First-principles data

Crystal	System	Theory	Remark	in-plane infrared intensity I$_{x}$ + I$_{y}$ per cell [km/mol]
α-cristobalite SiO$_{2}$(101) surface with 4.9 single silanol groups per nm²	band of the Si-O stretch of O bonded to Hf and Si (mixed with the O-C stretch of CH2 bonded to C and O; one mode per cell) at the reacting site after the step O-H* + Hf(OEt)4 → O-Hf(OEt)3* + EtOH, 1.6 nm² per periodic cell	PBEsol	not checked against measurements; the product may have lower forms; rough, from few k-points	190